Simulation summary

Q: What does PET-MAD-S 1.6 (machine-learned potential) give for hexagonal TaSiC$_{2}$ (P6$_{3}$mc, No. 186)?
A: The enthalpy of formation is -0.1 eV atom⁻¹.

Task: estimate the LDA result for monoclinic TiVCo$_{2}$Si$_{2}$ (P2$_{1}$/m, No. 11) (+1% biaxial strain in the (001) plane) (remark: doubtful: the average over energy may be far from the value at the Fermi level itself, and can even change the other way).
Answer: near-Fermi-level density of states (DOS, window half-width ≈ 0.4 eV) 0.753 states/eV per atom